Computed values

Calculations on BiAuSe in Pca21 with r2SCAN+D4 yield a compression modulus of 34 GPa.
Calculations on orthorhombic ruthenium sesquisilicide with DFT-r2SCAN yield a compression modulus of 217 GPa.